[MACE-MPA-0 (machine-learned potential)] orthorhombic PdAu3In (110) [Cmcm], t_film = 8.0 Å: γ_surf = 1.0 J/m²
[CHGNet 0.3.0 (machine-learned potential)] cubic Cs2RbFeF6 (110) [Fm-3m], t_film = 13.0 Å: γ_surf = 0.2 J/m²
[MACE-MPA-0 (machine-learned potential)] cubic RuRh3 (311) [Pm-3m], t_film = 9.1 Å: γ_surf = 2.5 J/m²
[HSE12] cubic Nb2Ru6B (111) [Fm-3m], t_film = 4.5 Å (remark: doubtful: it includes the strain energy of another functional's geometry): γ_surf = 3.0 J/m²
[MS1] cubic CaMgYZn (110) [F-43m], t_film = 10.4 Å (remark: doubtful: it includes the strain energy of another functional's geometry): γ_surf = 0.8 J/m²
[SevenNet-0 (machine-learned potential)] orthorhombic Cd2ZnSSe2 (110) [Cmc2_1], t_film = 12.4 Å: γ_surf = 0.6 J/m²
[optB88-vdW] tetragonal Cs2CuAuCl6 (100) [I4/mmm], t_film = 10.7 Å (remark: doubtful: it includes the strain energy of another functional's geometry): γ_surf = 0.3 J/m²
[HSE06 hybrid DFT] Ta6Mo [I4/mmm], (001) surface, 11.5 Å film (remark: doubtful: it includes the strain energy of another functional's geometry): γ_surf = 2.7 J/m²
[SCAN+rVV10] hexagonal BaPt (11-20) [P6_3/mmc], t_film = 12.5 Å: γ_surf = 0.9 J/m²
[PET-OMat-S (machine-learned potential)] monoclinic V5Mo2 (100) [C2/m], t_film = 9.0 Å: γ_surf = 2.9 J/m²
[DFT-LDA] trigonal BaCaCu2Si2 (11-20) [P-3m1], t_film = 4.1 Å (remark: doubtful: it includes the strain energy of another functional's geometry): γ_surf = 1.1 J/m²
[r2SCAN meta-GGA] BaGeAs [P-6m2], (11-20) surface, 4.6 Å film: γ_surf = 0.4 J/m²
[r2SCAN meta-GGA] orthorhombic Li4CuNBr2 (100) [Immm], t_film = 3.6 Å: γ_surf = 0.7 J/m²
[r2SCAN meta-GGA] tetragonal Nb8Rh (110) [I4/mmm], t_film = 6.8 Å: γ_surf = 2.6 J/m²
[optPBE-vdW] monoclinic Ti4Ta4W3 (100) [C2/m], t_film = 14.4 Å (remark: doubtful: it includes the strain energy of another functional's geometry): γ_surf = 2.1 J/m²
[MACE-MPA-0+D3(BJ) (machine-learned potential)] orthorhombic MgH2OCl2 (001) [Pnma], t_film = 16.9 Å: γ_surf = 1.1 J/m²